Simulation summary

Formula & Symmetry & Theory & Remark & Formation energy [eV/atom] & experiment \\
\hline
CuRbO₂ & Cmcm & DFT (r2SCAN) & - & -1.14 & - \\
NiCoFe₈Mn₄ & C2 & SevenNet-0 (machine-learned potential) & - & 0.00 & - \\
SrAg2GeS4 & I222 & DFT (PBEsol) & - & -0.77 & - \\
Pt₂Ti & Immm & hybrid DFT (HSE06) & doubtful: it includes the strain energy of another functional's geometry & -1.03 & - \\
ZrBaP₂ & R3̄m & vdW-DF-cx & doubtful: it includes the strain energy of another functional's geometry & -1.28 & - \\
Hf2Co3Si4 & P21/c & MACE-MPA-0 (machine-learned potential) & - & -0.78 & - \\
Ag₅Cu₃Pd & Imm2 & DFT (r2SCAN) & - & 0.04 & - \\
ZnPd₂CoSc₄ & R3̄m & r²SCAN+rVV10 & - & -0.61 & - \\
ordered Hf₁.₅Zr₀.₅Se₃ & R3̄ & DFT (PBEsol) & - & -1.32 & - \\
SnRu₄La₄GeSi₂ & I4mm & SG4 & - & -0.71 & - \\
4Ha-TaSe₂ & - & GAM & doubtful: it includes the strain energy of another functional's geometry & -0.33 & - \\
GaAlAu₁₀Ca₂ & P4̄m2 & DFT (r2SCAN) & - & -0.48 & - \\
BeHg2Te3 & Cmc21 & hybrid DFT (HSE06) & - & -0.33 & - \\
BiZn₂Ba₄Sb₃ & Cm & DFT (r2SCAN) & - & -0.98 & - \\
Pd₅Se & C2/m & DFT (PBEsol) & - & -0.11 & - \\
Li3PO4 & I-42m & MACE-MPA-0 (machine-learned potential) & - & -2.52 & Li3PO4 (phase not stated): formation enthalpy -2.7152 eV/atom (298.15 K) \\